{"compound": "cubic Ta", "space_group": "Im-3m, cubic", "system": "bromine interstitial defect, lowest-energy site, Br coordinated by 6 Ta, relative to gas-phase Br₂", "method": "r2SCAN+rVV10 on rescaled r2SCAN geometries", "remark": "not checked against measurements", "E_sol (no ZPE) [eV]": 3.58, "dissolution energy with r2SCAN zero-point correction [eV]": 3.62}
{"compound": "decomposition of the OH adsorbate to H and O adatoms on mixed Hf/N-terminated HfN(100)", "method": "harmonic transition-state theory on optB88-vdW//rev-vdW-DF2", "remark": "the same calculation in rev-vdW-DF2 missed its lab check on barriers; the barrier may be too low, as DFT didn't follow the whole path", "log10 of the forward rate coefficient in s⁻¹ at 200 °C": -3.5, "log10 of the forward rate coefficient in s⁻¹ at 300 °C": -0.9, "log10 of the forward rate coefficient in s⁻¹ at 400 °C": 0.9, "lg(k_rev/s⁻¹) at 300 °C, site-normalised, unit coverages": -1.0}
{"compound": "alpha-Al₂O₃", "space_group": "R-3c, rhombohedral", "system": "aluminum-site nickel, charge 0, spin 1/2, about C1 symmetry, nucleus: Al with 6 O at 1.84 to 1.98 Å, 3.49 Å from the atom with the most spin", "method": "hybrid DFT (HSE06)", "remark": "the isotropic part lacks core polarization", "principal ²⁷Al hyperfine coupling of smallest magnitude [MHz]": 2.27, "intermediate-magnitude principal value of the ²⁷Al hyperfine tensor [MHz]": 2.65, "aluminum-27 A-tensor principal value with the largest magnitude [MHz]": 4.81}
{"compound": "Ti(CH3CH(CH3)O)4 adsorbed on Si-terminated C54-TiSi2(111) precovered with 13.2 H per nm²", "system": "1.82 nm² of surface per periodic cell", "method": "rev-vdW-DF2", "remark": "the surface itself rearranges; the layer has a lower arrangement that the search missed; the search may have missed a lower arrangement of the layer; may include a further rebuilding of the surface", "q_Bader(ads) [e]": -0.58, "work function change upon adsorption, ΔΦ [eV]": -0.88, "harmonic ν_max of the adsorbate [1/cm]": 3074}